Calculated properties

Crystal	Symmetry	System	Theory	Result
monoclinic Ba2Pd2Ga3	C2/m, No. 12	(001) facet, top layer half a layer of Ga, then Pd	r²SCAN	outer atoms move out from slab middle (Ga) -0.35 Å
MgGeF6	R-3	(0001) surface, ending in half a plane of Mg over 3 F	r²SCAN	outer atoms move out from slab middle (Mg) -2.12 Å
monoclinic bismuth scandate	C2/m, No. 12	(001) facet, top layer O, then Bi	r²SCAN	outer atoms move out from slab middle (O) -0.08 Å
rhombohedral Y2Rh3Ge	R-3m, No. 166	(10-11) facet, top layer half a layer of Rh, then Y	r²SCAN	outer atoms move out from slab middle (Rh) -0.13 Å
MgZnO2	Pna21	(010) surface, ending in MgZnO2 over MgZnO2, pattern: 2 of 2 that end so	r²SCAN	outer atoms move out from slab middle (O) -0.01 Å; outer atoms move out from slab middle (Zn) -0.26 Å; outer atoms move out from slab middle (Mg) -0.10 Å
Pb6S5	C2/m	(10-1) surface, ending in Pb6S5 over Pb6S5	r²SCAN+rVV10	outer atoms move out from slab middle (Pb) -0.20 Å
B2 iron monosilicide	-	(100) facet, top layer half a layer of Si, then Fe	r²SCAN	outer atoms move out from slab middle (Si) -0.25 Å
orthorhombic YRhGe2	Immm, No. 71	(100) facet, top layer YRhGe2, then YRhGe2	r²SCAN	outer atoms move out from slab middle (Rh) -0.09 Å
As2Se3	C2/m	(201) surface, ending in Se over Se and As	r²SCAN+rVV10	outer atoms move out from slab middle (Se) -0.01 Å
CaGe(PO4)2	C2/m	(101) surface, ending in 2 O over 2 O and P	r²SCAN	outer atoms move out from slab middle (O) -0.21 Å
NdGa2	P6/mmm	(10-10) surface, ending in half a plane of Nd over Ga	r²SCAN	outer atoms move out from slab middle (Nd) -0.14 Å
monoclinic Gd2W4O15	P21/c, No. 14	(011) facet, top layer O, then 2 O	r²SCAN	outer atoms move out from slab middle (O) -0.05 Å
triclinic Bi6RuO12	P-1, No. 2	(10-1) facet, top layer Bi, then O and BiO	r²SCAN	outer atoms move out from slab middle (Bi) -0.22 Å
cubic UCo	I213, No. 199	(110) facet, top layer U, then UCo	r²SCAN	outer atoms move out from slab middle (U) -0.09 Å
triclinic C20H28N8Na2NiO6	P-1, No. 2	(012) facet, top layer N (out of NH), then H (out of 3 H), C (out of C2O), H (out of CNH), CN (out of C2NH2), H (out of CH), C (out of CH), CH2 (out of C2NH2), OH, CN (out of CNH), CO (out of C2O), 2 H (out of 3 H), Na, H (out of NH) and C	r²SCAN+rVV10	outer atoms move out from slab middle (N) -3.18 Å
hexagonal Ta3GaC2	P63/mmc, No. 194	(10-10) facet, top layer 0.5 Ga (out of TaGa), then Ta (out of TaC), C (out of TaC), TaGa0.5 (out of TaGa) and TaC	r²SCAN	outer atoms move out from slab middle (Ga) -0.15 Å